Calculations on NbB₂(0001) grown on SrTa₂O₆(100) with r2SCAN+rVV10 yield a d_min (film–substrate) of 1.97 Å and an interface dipole of 0.993 eV. With r2SCAN+rVV10, we obtain for YSe(100) grown on SrO(100) (remark: this method failed a lab check: work of separation) a work of separation of 0.595 J/m². Calculations on NiGe(001)/FeAs₂(010) with r2SCAN+rVV10 with HSE06 band edges (remark: this method failed a lab check: a barrier's change between two metals on one substrate) yield a barrier height ΦBn of 0.487 eV and a barrier height ΦBp of 0.837 eV. With r2SCAN+rVV10 with HSE06 band edges, we obtain for BaSe₃(001) on a NaHF₂(011̄2) substrate a valence band offset ΔEv (positive if lower in NaHF₂) of 3.45 eV and a conduction band offset ΔEc (positive if lower in NaHF₂) of -4.10 eV. With r2SCAN+rVV10, we obtain for Pt(111) on BiOCl(001) (matlockite structure) a metal–substrate distance of 2.94 Å. With r2SCAN+rVV10, we obtain for R3m NiS(02-21) on F-43m CdS(110) a d_min (film–substrate) of 2.21 Å and an interface dipole of 0.269 eV. With r2SCAN+rVV10 with HSE06 band edges, we obtain for Fm-3m Ca(100) on Pnma Ca2Sn(001) (remark: this method failed a lab check: a barrier's change between two metals on one substrate) a barrier height ΦBn of 0.386 eV and a barrier height ΦBp of -0.00631 eV. Calculations on P63/mmc Ti(0001) on Fm-3m Au(111) with r2SCAN+rVV10 yield a work of separation of 4.47 J/m², a d_min (film–substrate) of 2.76 Å and a work function of Ti minus that of Au of -0.545 eV.